Calculated properties

According to rVV10, Ga substituting for Zn in ZnC [P63/mmc] (25% Ga) has a DOS near EF (about ±0.4 eV) of 0.172 states/eV per atom.
At the r²SCAN+SOC level, Sr4MgIn3 [No. 166] shows a calculated bandgap of 0.00 eV.
At the PBEsol+DMFT level, Fe2Ir3Zn(110) [No. 123] (5.7 Å film) shows a max. long-lived d moment (PM state) of 2.369 μ_B and a maximum equal-time d-shell moment of 2.695 μ_B.
According to HSEsol, Si substituting for Al (site 2 of 5) in La2AuAl7 [P4mm] (1 in 28) has a DOS near EF (about ±0.4 eV) of 0.332 states/eV per atom.
At the PBEsol level, Co3Si [Pm-3m] shows a V/N of 10.1 Å3/atom.
At the HSE06 level, RhZnSb(110) [No. 216] (17.1 Å film) shows a DOS near EF (about ±0.2 eV) of 0.427 states/eV per atom.
At the PBEsol level, Cu3In(0001) [No. 194] (4.3 Å film) shows a DOS near EF (about ±0.2 eV) of 0.425 states/eV per atom.
At the LDA level, the (100) surface of In2AlPSb2 [I-4m2] (4.4 Å film) shows a calculated direct band gap of 0.845 eV.